crystal, symmetry, system, functional, remark, result
the Σ9 (11 11 -1)/(-1-11)[1-10] asymmetric tilt grain boundary in fcc Al, -, -, RPBE, the same calculation in r2SCAN missed its lab check, GBE (grain boundary energy) 0.468 J/m2
the reaction SiClCH3* → SiCH3* + Cl* on Si-terminated hexagonal MoSi2(10-11), -, -, r²SCAN+rVV10//rev-vdW-DF2, the same calculation in rev-vdW-DF2 missed its lab check; the saddle has no imaginary mode on a rigid slab; the surface itself rearranges, forward activation barrier from the adsorbed reactant 0.14 eV
"CH₂C(CH)CH₂ on CsCl-structured RuSi(110), mixed Ru/Si termination", -, -, optB88-vdW//rev-vdW-DF2, the same calculation in rev-vdW-DF2 missed its lab check, formation energy relative to CH₄(g) and H₂(g) 4.30 eV
bare monoclinic HfO2(-111), -, "ordered monolayer of the carboxylic acid C12H24O2 (R-COOH → RCOO* + H*, R = undecyl, H* on a surface anion), 2.29 molecules per nm², 1 per cell", optB88-vdW on rev-vdW-DF2 geometries, this kind of calculation missed its lab check; such changes were mostly too negative, WF shift vs. uncoated substrate (flat-band vacuum-level step) -1.45 eV
gaseous Os(OH)3, -, name: trihydroxoosmium, ωB97M-V//ωB97X-D3(BJ), -, contribution of osmium 5d atomic orbitals to the molecular orbital that loses an electron on vertical ionization 87 %; contribution of oxygen 2p atomic orbitals to the molecular orbital that loses an electron on vertical ionization 8 %; rms radius of the hole orbital for vertical ionization 1.2 Å
cubic AlNi, "Pm3̄m, no. 221", "isolated 0.74 nm thick (111) slab, 9 atomic layers, symmetric Al termination", DFT (r2SCAN), -, geometry-optimised interlayer separation (layers 1 and 2 from the top) 0.832 Å; geometry-optimised interlayer separation (layers 2 and 3 from the top) 0.690 Å; geometry-optimised interlayer separation (layers 3 and 4 from the top) 0.928 Å
α-cristobalite SiO₂(101) slab bearing 4.9 single silanols (≡Si-OH) per square nanometer of surface, -, "band of the torsion of OH bonded to Si (mixed with the symmetric N-C stretch of CH3 bonded to N; the 2nd highest in wavenumber of 3 such; one mode per cell) at the reacting site after the step O-H* + SiMe2(NMe2)2 → O-SiMe(NMe2)2* + CH4, 1.6 nm² surface cell", r²SCAN+rVV10, not checked against measurements; the product may have lower forms, surface-normal component of the infrared intensity per cell 12 km/mol
amorphous phase of InGaZnO₄ (3 K/ps quench), -, "O atom (bonded to 3 Ga and 1 Zn; 3.21 Å from the defect) at an O vacancy (charge 0; the missing O was bonded to 1 Ga and 3 Zn; nearest metals Ga at 1.6 Å, Zn at 1.8 Å, Zn at 1.8 Å, Zn at 3.1 Å and Ga at 3.4 Å)", DFT (r2SCAN), not checked against measurements; a learned potential made the glass; with the core hole its sign may differ, "O 1s binding energy shift without final-state effects, relative to the O average in the defect-free film 0.47 eV; defect-induced initial-state shift in the O 1s binding energy of the same atom -0.09 eV"
a-InGaZnO (In:Ga:Zn = 1:1:2), -, "Zn atom (bonded to 4 O at 1.91 to 2.04 Å), non-defective cell, melt-quench realization 6", HSE06 on r²SCAN geometries, such values missed their lab check; a learned potential made the glass, C_Q(⁶⁷Zn) -19.6 MHz
tetragonal Nb₄N₃, "I4/mmm, no. 139", "Co(N) defect, lowest-energy inequivalent site", PBEsol on r²SCAN geometries, not checked against measurements, "heat of solution of cobalt (references: bulk Co, N₂) 5.18 eV"
"1,3-dimethylimidazol-2-ylidene adsorbed on bare Cu2O(111)", -, "coverage 0.81 × 10¹⁴ cm⁻², molecular state", RPBE-D3//r²SCAN+rVV10, "at best metastable, as a reacted form is lower in r2SCAN+rVV10", binding energy to the surface (negative if bound) -2.73 eV
pair of neutral Ba and Pt atoms in vacuum, -, lowest of the calculated electronic states, scalar-relativistic r²SCAN, -, highest occupied orbital eigenvalue εH at 1.5 Å -3.06 eV; highest occupied orbital eigenvalue εH at 1.6 Å -3.09 eV; highest occupied orbital eigenvalue εH at 1.8 Å -3.27 eV; highest occupied orbital eigenvalue εH at 2 Å -3.54 eV; highest occupied orbital eigenvalue εH at 2.2 Å -3.78 eV
bare alpha-Al₂O₃ (0001), -, "Cl atom (bonded to Al of the surface; Cl-surface Al 2.12 Å) of the adsorbed product of the step HfCl3* → HfCl2* + Cl* (earlier: HfCl4 dissociates at its bond to Cl), surface concentration Γ = 0.73 nm⁻²", HSE06 ΔSCF on r²SCAN+rVV10 geometries, not checked against measurements; the product may have lower forms, Cl 2p3/2 core-electron binding energy shift (ΔCEBE) relative to Cl bound to Hf in an isolated HfCl₄ molecule -3.38 eV
"silicon (111), monolayer hydrogen-terminated (one H per top Si atom), after 7.8 H per nm² are replaced by chlorine", -, "removal of one surface atom as SiCl2(g), 1.15 nm² supercell", HSE06//r²SCAN+rVV10, not checked against measurements; an upper bound, "E_rem, lowest value among the sites found, any ligands sourced from the surface 5.54 eV"
Cu substituting for Ir at the Σ5 (310)[001] symmetric tilt grain boundary in IrAl with the CsCl structure, -, "solute on the roomiest Ir site, 0.85 nm² of boundary per solute atom", DFT (r2SCAN), not checked against measurements, ΔE_seg from a substitutional site in bulk IrAl (negative = attractive) 0.12 eV
β-phase Si₃N₄(0001) with surface group densities of 6.0 nm⁻² (NH₂) and 6.0 nm⁻² (NH), -, "reaction Ru(dmbd)(CO)3 → Ru(dmbd)(CO)2* + CO (neutral ligand's displacement; dmbd = 2,3-dimethylbutadiene), 1.50 nm² supercell", HSE06-D3(BJ)//r²SCAN+rVV10, not checked against measurements, activation energy with respect to the adsorbed reactant 1.66 eV; apparent activation energy (TS relative to the separated reactants) 1.04 eV; activation energy of the reverse reaction starting from an intermediate 1.08 eV; overall kinetic barrier for reaction and desorption (largest cumulative climb between any state and a later one) 1.66 eV
intermediate in the aqueous cleavage of the Si-O bond of Si(OH)3-OH by H2F3⁻, -, "3 further explicit waters, etchant at 1 mol/L, associative path; at this point: adduct", B3LYP-D4/C-PCM, -, Si-O bond distance (bond to the leaving group) 1.893 Å; Si–F distance to the incoming group 1.704 Å; ∠(new ligand–central atom–leaving group) 177 °
near-interface Si dangling bond with three Si neighbours in La:HfO₂/SiO₂/Si(001), -, "0.7 Å inside the Si from interface 1, where its top (001) surface meets SiO₂", TASK, one site in one model; the same calculation in HSE06 failed its lab check, effective correlation energy U_eff at charge state 0 1.01 eV
"(0001)-oriented wurtzite-phase ZnO, surface-hydroxylated to 5.6 bridging OH groups/nm²", -, "reacted H2S (split into SH (on Zn) and H (on O)), surface concentration Γ = 0.92 nm⁻²", r²SCAN on r²SCAN+rVV10 geometries, the slab has an unscreened polarization field; other products may be lower, adsorption-induced vacuum level shift ΔE_vac (relative to the surface without adsorbate) 1.03 eV
atomic Zn adlayer on Co(0001), -, supercell area of 0.85 nm², rev-vdW-DF2, -, eΦ at an adsorbate coverage of 16.5 per nm² 4.77 eV; average net Bader charge on each adsorbate at 16.5 nm^-2 0.05 e; eΦ at an adsorbate coverage of 18.8 per nm² 4.76 eV; average net Bader charge on each adsorbate at 18.8 nm^-2 0.04 e
Ga-doped anatase TiO₂ (3 Ga substituting for Ti and 1 interstitial Ga per 16 formula units), -, "lowest in energy of the arrangements tried, cell shape and volume relaxed, space group P1", DFT-LDA, not checked against measurements, calculated band gap Eg 1.9 eV
wurtzite AlN, P63mc, P on Al's site, r²SCAN with HSE06 band edges, such peaks were too low in GaN, peak emission energy Eem for hole capture at charge -2 (if radiative) 3.82 eV
gas-phase reaction Pt(acac)2 → Pt(acac) + acac, -, acac: acetylacetonate, ωB97M(2)//PBE0-D3(BJ), not checked against measurements, 298 K enthalpy of reaction 480.4 kJ mol⁻¹
the gas-phase dissociation MoO2Cl(NEt2) → MoO2(NEt2) + Cl, -, -, r²SCAN-D4//ωB97X-D3(BJ), not checked against measurements, ΔE_diss(0 K) 4.49 eV
gaseous BeS⁺, -, "doublet, cation of: beryllium monosulfide", ωB97X-D3(BJ), -, energy of zero-point vibrations 0.055 eV; harmonic wave number ν̃_harm 886 1/cm
wurtzite GaN, P63mc, "O on N's site, charge +1, no free-carrier scattering, averaged over directions", r²SCAN + T-matrix and Boltzmann transport, this method missed its lab check on dopants that give free carriers; the defect's scattering is probably a little low, "kL (300 K, defect conc. 1e17 cm⁻³) 240 W m⁻¹ K⁻¹; lattice thermal conductivity at room temperature for a defect concentration of 1 × 10¹⁸ cm⁻³ 240 W m⁻¹ K⁻¹; phonon thermal conductivity at room temperature and a defect density of 1 × 10¹⁹ cm⁻³ 234 W m⁻¹ K⁻¹; lattice thermal conductivity κL (300 K, 1e20 defects/cm³) 197 W m⁻¹ K⁻¹; κL at room temperature with 1 × 10²¹ defects/cm³ 117 W m⁻¹ K⁻¹"
solid Zn(Me)2, -, "molecular crystal, space group P21/c, 4 formula units per primitive cell", r²SCAN-D4//rev-vdW-DF2, "the same calculation in rev-vdW-DF2 missed its lab check on differences between like compounds; melting and decomposition are ignored; this method overstates metal-organics' vapor pressures, on average over tenfold", decadic logarithm of the saturation pressure p_sat in Pa at -150 °C -6.6; decadic logarithm of the saturation pressure p_sat in Pa at -100 °C -0.9; decadic logarithm of the saturation pressure p_sat in Pa at -50 °C 2.3; decadic logarithm of the saturation pressure p_sat in Pa at 25 °C 4.9; sublimation temperature at 1 Torr vapor pressure 221 K
slab of Si₀.₅Ge₀.₅(100)-(2×1) with one Cl at each end of every surface dimer, -, "recoil ejection of GeCl from the surface, kick along the outward normal to the group GeCl as a whole, which has 1 Ge-Ge and 2 Ge-Si bonds to the surface and whose Ge lies 2.07 Å below the highest atom, 1.22 nm² cell at 0 K, one trajectory after a recoil of 7.664 eV", r²SCAN molecular dynamics, -, net rise of the GeCl over the first 15.04 fs 0.540 Å; net rise of the GeCl over the first 30.61 fs 1.05 Å; net rise of the GeCl over the first 48.22 fs 1.52 Å; net rise of the GeCl over the first 72.8 fs 2.08 Å; net rise of the GeCl over the first 96.65 fs 2.55 Å; net rise of the GeCl over the first 124.47 fs 3.05 Å
clean TiN(100), -, "inhibitor layer of ethanethiol (bound by EtSH → C2H5S* + ½ H2), surface cell area 1.78 nm²", r²SCAN+rVV10, this method missed its lab check on layers' densities and losses, "θ_sat, until sites run out or further molecules gain over 0.6 eV less than the first 5.0 molecules per nm²"
"dissociative (e,2e) ionization of gas-phase Ga(GeH₃)Cl₂ to GeH₃⁺ and neutral GaCl₂", -, -, CCSD(T)//ωB97X-D3(BJ), not checked against measurements, 0 K thermochemical limit for the reaction 10.86 eV
In-doped wurtzite Al₀.₆₇Sc₀.₃₃N with In on 16.7% of cation sites, -, "zero pressure, one Al₂₄Sc₁₆In₈N₄₈ SQS, single-domain state", DFT-LDA, not checked against measurements, "piezoelectric tensor component e33 2.46 C/m²; piezoelectric tensor component e31 -0.74 C/m²; piezoelectric tensor component e15 -0.30 C/m²; effective piezoelectric stress coefficient e31,f of a clamped film -2.42 C/m²"
"NH₂* on CH-precovered Ru(0001), 9.8 CH nm⁻²", -, supercell area of 1.02 nm², rev-vdW-DF2, this method missed its lab check on clean surfaces, formation energy relative to NH₃(g) and H₂(g) -0.66 eV; change in adsorption energy relative to the clean surface (positive = weaker binding) 0.09 eV